{"compound": "CsCl-type RuSi (110) surface", "method": "RPA, on RPBE's structures", "adsorption energy of CO in the random phase approximation [eV]": -1.19}
{"compound": "ZrHf (101̄0) surface", "space_group": "P6̄m2, hexagonal", "system": "sites: 2", "method": "RPA, on RPBE's structures", "adsorption energy of CO in the random phase approximation [eV]": -2.79}
{"compound": "ErB₂C₂ (001) surface", "space_group": "P4/mbm, tetragonal", "method": "RPA, on RPBE's structures", "adsorption energy of CO in the random phase approximation [eV]": -2.11}
{"compound": "naldrettite (Pd₂Sb)", "system": "(010)-oriented surface", "method": "RPA, on RPBE's structures", "adsorption energy of CO in the random phase approximation [eV]": -0.72}
{"compound": "OsDyB₂ (011) surface", "space_group": "Pnma, orthorhombic", "method": "RPA, on RPBE's structures", "adsorption energy of CO in the random phase approximation [eV]": -2.05}
{"compound": "W₂B (001) surface", "space_group": "I4/mcm, tetragonal", "system": "sites: 2", "method": "RPA, on RPBE's structures", "adsorption energy of CO in the random phase approximation [eV]": -2.33}
{"compound": "Zr₂MgN (0001) surface", "space_group": "R3̄m, rhombohedral", "method": "RPA, on RPBE's structures", "adsorption energy of CO in the random phase approximation [eV]": -2.30}
{"compound": "MoNb (010) surface", "space_group": "Cmmm, orthorhombic", "system": "sites: 2", "method": "RPA, on RPBE's structures", "adsorption energy of CO in the random phase approximation [eV]": -1.79}
{"compound": "Pd₃Rh₃Zr₂ (001) surface", "space_group": "Pmmm, orthorhombic", "system": "sites: 2", "method": "RPA, on RPBE's structures", "adsorption energy of CO in the random phase approximation [eV]": -1.52}
{"compound": "MgPrGe (001) surface", "space_group": "I4/mmm, tetragonal", "method": "RPA, on RPBE's structures", "adsorption energy of CO in the random phase approximation [eV]": -0.39}
{"compound": "Ti₂C (100) surface", "space_group": "Fd3̄m, cubic", "method": "RPA, on RPBE's structures", "adsorption energy of CO in the random phase approximation [eV]": -3.72}
{"compound": "ZnTi₃B₄ (0001) surface", "space_group": "P6̄m2, hexagonal", "system": "sites: 2", "method": "RPA, on RPBE's structures", "adsorption energy of CO in the random phase approximation [eV]": -2.58}
{"compound": "TlNi₄BaAs₄ (010) surface", "space_group": "Cmmm, orthorhombic", "method": "RPA, on RPBE's structures", "adsorption energy of CO in the random phase approximation [eV]": -0.18}
{"compound": "In₂SiTe (110) surface", "space_group": "I4̄2d, tetragonal", "system": "sites: 1", "method": "RPA, on RPBE's structures", "adsorption energy of CO in the random phase approximation [eV]": -0.21}
{"compound": "WTiB (010) surface", "space_group": "Cmcm, orthorhombic", "method": "RPA, on RPBE's structures", "adsorption energy of CO in the random phase approximation [eV]": -2.98}
{"compound": "KAg2", "space_group": "P63/mmc", "system": "(0001) surface", "method": "RPA, on RPBE's structures", "remark": "relaxed again to a volume 13% larger than its try's", "adsorption energy of CO in the random phase approximation [eV]": -0.04}
{"compound": "ZnPdBa₂ (0001) surface", "space_group": "R3m, rhombohedral", "method": "RPA, on RPBE's structures", "adsorption energy of CO in the random phase approximation [eV]": -0.41}
{"compound": "GaCuTi₂ (111) surface", "space_group": "P4/mmm, tetragonal", "method": "RPA, on RPBE's structures", "adsorption energy of CO in the random phase approximation [eV]": -1.45}
{"compound": "Nb₂CAs MAX phase (0001) surface", "method": "RPA, on RPBE's structures", "adsorption energy of CO in the random phase approximation [eV]": -1.82}
{"compound": "GaNb₂C MAX phase (0001) surface", "space_group": "P6₃/mmc, hexagonal", "system": "sites: 2", "method": "RPA, on RPBE's structures", "adsorption energy of CO in the random phase approximation [eV]": -2.20}
{"compound": "TiGe₂O₆ (110) surface", "space_group": "C2/c, monoclinic", "system": "sites: 1", "method": "the study of adsorption in the RPA (on RPBE's orbitals and r2SCAN's structures)", "adsorption energy of CO in the random phase approximation [eV]": -0.23}
{"compound": "Rh₂PrSi₂ (001) surface", "space_group": "I4/mmm, tetragonal", "method": "RPA, on RPBE's structures", "adsorption energy of CO in the random phase approximation [eV]": -1.09}
{"compound": "Ga₄AuPd₃ (101̄1) surface", "space_group": "R3, rhombohedral", "method": "RPA, on RPBE's structures", "adsorption energy of CO in the random phase approximation [eV]": -0.64}
{"compound": "Sc2InN", "space_group": "P63/mmc", "system": "(0001) surface, sites: 1", "method": "RPA, on RPBE's structures", "adsorption energy of CO in the random phase approximation [eV]": -2.42}